Computed values

NiPt2Ti3Si3 [P3m1]
functional: PBEsol
direction-averaged hole mass mh (harmonic mean): 1.880 m_e

8H-SiC [P63mc], -1.6% biaxial strain in the (11-20) plane
functional: DD-PBE0
computed Eg (direct): 3.803 eV
experiment: unstrained SiC (cubic, F-43m): smallest direct gap 6.0 eV (300 K)

Pb4S2SeTe [I-42m]
functional: HSEsol
computed energy band gap: 0.60 eV

Xe [P63/mmc], at 1.5 GPa
functional: r2SCAN+D3(BJ)
elastic modulus C33: 22.54 GPa
elastic modulus C44: 4.71 GPa
Poisson's ratio (Hill): 0.295

RhKS2 [R3m]
functional: BEEF-vdW
Debye characteristic temperature from elastic data: 340.5 K

Ga3NiCo2 [P4/mmm]
functional: MACE-MPA-0 (machine-learned potential)
remark: doubtful: it relaxed to a cell whose proportions differ from the given one's by over 8%
volume: 12.1 Å^3/atom

PtCo [P4/nmm]
functional: MACE-MPA-0 (machine-learned potential)
bulk modulus B0: 254 GPa

Ti3Te4 [R-3m]
functional: PBEsol+DMFT
largest lasting magnetic moment of any d shell in the paramagnetic regime: 1.106 μB
highest instantaneous on-site magnetic moment of the d electrons: 1.945 μB
quasiparticle mass renormalisation: 1.749

CaRbSbI6 [P312]
functional: r2SCAN
computed Eg (direct): 2.824 eV

NbTe [P63/mmc]
functional: PBEsol
volume: 22.7 Å^3/atom

ZnMg2As2 [Ibam], -1.5% uniaxial strain along [001]
functional: TM
remark: doubtful: the gap is so narrow that the bands may be crossed or inverted
computed Eg (direct): 0.335 eV

BrI [Cmcm], -3% biaxial strain in the (001) plane, other dimensions held
functional: HSE06+D3
computed energy band gap: 2.18 eV

Pt6IrFe [I4/mmm], -1% biaxial strain in the (001) plane
functional: PBEsol
relative change in the (001) interplanar spacing: 1.125 %

RuMn4Ge [Cmmm]
functional: PBEsol
remark: doubtful
density: 9.131 g/cm3
average nearest-neighbor distance: 2.481 Å
lattice constant a: 3.597 Å
lattice constant b: 11.21 Å
c-axis length: 3.549 Å
mean Ru-site bond distance (CN = 12): 2.605 Å

MgZrRuRh [P-43m]
functional: BEEF-vdW
DOS near EF (about ±0.4 eV): 0.482 states/eV per atom

chlorine [Pbca], at 6 GPa
functional: r2SCAN+D3(BJ)
direction-averaged hole mass mh (harmonic mean): 1.504 m_e